First-principles data

Task: estimate the DFT (r2SCAN) result for the phosphorus–aluminum complex (PGe–AlGe) in Ge-I (experimental lattice constants, q = 0, C_3v point group).
Answer: mean P–Ge distance over 3 neighbors of the defect P atom in a 64-site cell with one k-point 2.408 angstrom, d(Al–P) at the defect (64-atom host supercell, 1 k-point) 2.414 angstrom and total magnetic moment (spin contribution) 0 μB